{"formula": "DyPtPb", "sg": "F-43m", "case": "on the lattice of DyAuPb", "xc": "DFT (LDA)", "magnetic moment [Bohr magnetons per atom]": 1.67}
{"formula": "monoclinic Co₂Cu₅Ni₅", "sg": "C2/m, monoclinic", "case": "+0.75% equibiaxial strain in (001)", "xc": "PET-OMat-S (machine-learned potential)", "mean atomic volume [Å3/atom]": 11.2}
{"formula": "rhombohedral Bi₈Te₃", "sg": "R3̄m, rhombohedral", "case": "-2% uniaxial strain parallel to [0001]", "xc": "SevenNet-0+D3(BJ) (machine-learned potential)", "strain energy per atom [meV per atom]": 0.716, "longitudinal stress in uniaxial tension (+) or compression (−) [GPa]": -0.358}
{"formula": "rhombohedral GaLuO₃", "sg": "R3m, rhombohedral", "case": "in the GaInO₃ lattice", "xc": "SCAN", "calculated min. direct gap [eV]": 2.130}